Formula  Space group  System  Theory  Remark  Result
C2H6Hg  P21/c  -  r2SCAN+D3(BJ)  doubtful  electron effective mass 1.19 m_0
AmOBr  -  isolated sheet, both in-plane lattice constants changed by +1.5%  r2SCAN meta-GGA  doubtful  E_vac − E_F 5.75 eV
V6NiGe  Pm-3  -  SevenNet-l3i5 (machine-learned potential)  without LO-TO splitting  highest Γ-point phonon frequency 288 cm⁻¹
Ca5Ir3S12  P-62m  [1-100] axis strained uniaxially by +1.6%  vdW-DF3-opt1  -  computed bandgap 0.00 eV
Co2AlSn2  P-3m1  -  MS0  -  computed bandgap 0.00 eV
InGa2Al4P7  Imm2  -  r2SCAN meta-GGA  -  computed smallest valence-to-conduction band gap at the same k-point 1.766 eV
K2MoOCl5  I4mm  -  DFT (PBEsol)  -  computed bandgap 0.48 eV
Al4Te3O3  Cm  -  HSE06 hybrid DFT  -  computed bandgap 2.36 eV
Sc2Ge2O7  C2/c  fixed Al2Ge2O7 cell  mBJ  -  electron effective mass 0.85 m_0
Ag4Fe2Sn2Se7S  Pm  -  HSE06 hybrid DFT  -  computed bandgap 1.16 eV
ReFeGe  P63/mmc  on the lattice of MnFeGe  PBEsol+DMFT  -  largest lasting magnetic moment of any d shell in the paramagnetic regime 0.894 Bohr magnetons; maximum equal-time d-shell moment 1.938 Bohr magnetons; quasiparticle mass enhancement 1/Z 1.681
Ba2AuN  Cmcm  (001)-plane biaxial strain: +2%, cell clamped out of plane  r2SCAN meta-GGA  -  E(ε) − E(0) 5.830 meV/atom; average in-plane stress (tensile positive) 1.817 GPa